First-principles data

compound; space group; method; longitudinal piezoelectric e constant maximised over direction [C/m2]; maximum longitudinal piezoelectric coefficient d_33* [pC/N]; largest shear piezoelectric modulus d [pC/N]; absolute hydrostatic piezoelectric constant d_h [pC/N]; largest longitudinal open-circuit electric field per unit uniaxial stress [mV m/N]; highest thickness coupling coefficient k_t² [%]
Cu2BiYO2S2; P4mm, no. 99; DFT-r2SCAN; 0.71; 10.3; 25.3; 1.9; 35.7; 1.3